DFT results

r2SCAN+rVV10 gives the (10-1) surface of HfSn2S4 (C2/m) an E_surf of 0.19 J m⁻².
r2SCAN+rVV10 gives the (201) facet of Cs₃BiTe₃ (C2/c, monoclinic) an E_surf of 0.22 J m⁻².
r2SCAN+rVV10 predicts that the (101) facet of KNaSb₂Se₄ (P2/c, monoclinic) (remark: perhaps lowered by a distortion) has an E_surf of 0.32 J m⁻².
r²SCAN gives the (0001) surface of Dy2S3 (R-3c) an E_surf of 0.44 J m⁻².
r²SCAN predicts that the (112̄0) facet of Li₃Zn₂Sn₄ (P6₃/mmc, hexagonal) (remark: perhaps lowered by a distortion) has an E_surf of 0.40 J m⁻².
r²SCAN gives the (310) facet of AgWO₃ (Pm3̄m, cubic) an E_surf of 0.82 J m⁻².
r2SCAN+rVV10 gives the (100) facet of TiWO₄ (P2₁/c, monoclinic) an E_surf of 1.60 J m⁻².
r2SCAN+rVV10 predicts that the (010) facet of KSbO₂ (C2/c, monoclinic) has an E_surf of 0.28 J m⁻².
r²SCAN predicts that the (013) facet of Nb₃W (Immm, orthorhombic) has an E_surf of 2.81 J m⁻².
r²SCAN gives the (110) facet of CuBS₂ (Pmc2₁, orthorhombic) an E_surf of 0.24 J m⁻².
r²SCAN gives the (101) facet of MgGe₃P₂ (I4̄m2, tetragonal) an E_surf of 0.91 J m⁻².
r²SCAN gives the (100) facet of Be₂Mn₂Al₃Rh₅Se₁₆ (P2, monoclinic) (remark: may be polar) an E_surf of 0.77 J m⁻².
r²SCAN gives the (110) facet of YBi₇Mo₄O₂₄ (P1, triclinic) an E_surf of 0.58 J m⁻².
r2SCAN+rVV10 predicts that the (141) facet of CaSn₄Te₅ (Imm2, orthorhombic) has an E_surf of 0.39 J m⁻².
r²SCAN gives the (001) facet of ScGaNb₂O₈ (Cm, monoclinic) an E_surf of 0.64 J m⁻².
r²SCAN predicts that the (100) facet of ScMgAl₂ (P4/mmm, tetragonal) has an E_surf of 1.31 J m⁻².
r2SCAN+rVV10 predicts that the (21-31) surface of K2Ba6Cd7Sn9Ge30 (R3) (remark: may be polar) has an E_surf of 0.79 J m⁻².
r²SCAN predicts that the (120) facet of Mg₄ZnTi₁₅N₂₀ (P4/m, tetragonal) has an E_surf of 1.34 J m⁻².
r²SCAN gives the (010) surface of TaPt3 (Pmmn) an E_surf of 2.00 J m⁻².
r²SCAN gives the (112) facet of Ho₂Al (Pnma, orthorhombic) an E_surf of 1.31 J m⁻².
r2SCAN+rVV10 gives the (0001) facet of Y₃In₂Te₆ (R3̄m, rhombohedral) an E_surf of 0.14 J m⁻².
r²SCAN gives the (112̄0) facet of PbTbF₅ (P3m1, trigonal) (remark: perhaps lowered by a distortion) an E_surf of 0.39 J m⁻².
r²SCAN gives the (100) surface of Cs2Mg2(SO4)3 (P213) an E_surf of 0.55 J m⁻².
r²SCAN predicts that the (110) facet of Mn₂Si (P4/nmm, tetragonal) has an E_surf of 1.75 J m⁻².
r²SCAN gives the (001) surface of Re5Al3 (P4/mmm) an E_surf of 2.35 J m⁻².
r²SCAN predicts that the (001) facet of SrTiPd₂Bi₂ (I4̄2d, tetragonal) has an E_surf of 0.59 J m⁻².
r²SCAN predicts that the (0001) facet of Na₂Sr₂N (P3̄m1, trigonal) (alternate slab termination) has an E_surf of 0.31 J m⁻².
r²SCAN predicts that the (100) facet of Hg₂GeSiP₄ (I4̄, tetragonal) has an E_surf of 0.76 J m⁻².
r²SCAN predicts that the (122) surface of Zr4O5N2 (Aea2) has an E_surf of 1.27 J m⁻².
PBEsol gives the (100) facet of Pd₂AgHg (I4/mmm, tetragonal) an E_surf of 1.29 J m⁻².
r²SCAN gives the (011̄1) facet of ScMo₂C₂H (P3̄m1, trigonal) an E_surf of 2.03 J m⁻².
r2SCAN+rVV10 gives the (110) facet of ordered Cs₂Te₁.₅S₁.₅ (P2₁, monoclinic) (remark: perhaps lowered by a distortion) an E_surf of 0.29 J m⁻².